Calculated properties

We ran r2SCAN on a neutral missing arsenic atom in NaSeAsS (Cc, monoclinic) (32 atoms per supercell, pure elements as reference) and found that its ΔE$_{f}$ is 1.85 eV.

When a neutral missing niobium atom (site 1 of 2) in Nb$_{3}$CN$_{2}$ (R32, rhombohedral) (48 atoms per supercell, pure elements as reference) is calculated with PBEsol, the ΔE$_{f}$ is 3.68 eV.

We ran r2SCAN on Li substituting for Pd (site 3 of 6) in CoPd (P3m1) (16.7% Li) and found that its DOS near E$_{F}$ (about ±0.4 eV) is 0.832 states/eV per atom, its spin polarization near the Fermi level is -63.87 %, its net μ$_{spin}$ per cell is 12.82 μB and its highest spin moment of any atom is 2.093 μB.

When a neutral Sn vacancy (next to 3 Si and 1 Sn) in Sn2Si5 (C2/m) (42-atom cell) is calculated with HSE06, the calculated energy gap between occupied and unoccupied states is 0.000 eV.